Calculated properties

Q: What does HSE06 on r2SCAN geometries give for Si$_{3}$Ge (P-4m2) doped with 3.8×10²⁰ cm⁻³ phosphorus (3.12% of the Ge sites) (ordered alloy, periodic array of neutral dopants, at the undoped r2SCAN lattice, no spin-orbit coupling) (remark: not checked against measurements; the sampled k-points may miss some valleys)?
A: The Fermi energy measured from the bottom of the conduction band is 0.300 eV.